Simulation summary

Ba2ZnSi2O7 [C2/c], Cl substituting for O (site 4 of 4), 1 in 14 by AM05 (remark: doubtful: it includes the strain energy of another functional's geometry) -> substitution energy E<sub>sub</sub> 5.21 eV